Computed values

At the DFT-r2SCAN level, the L10 NiCu(110) surface (thickness t = 6.9 Å) shows a work function of 4.83 eV. According to PBE+D3, CsKH₂F₄ in I422 has a conduction-band effective mass of 0.54 m_0.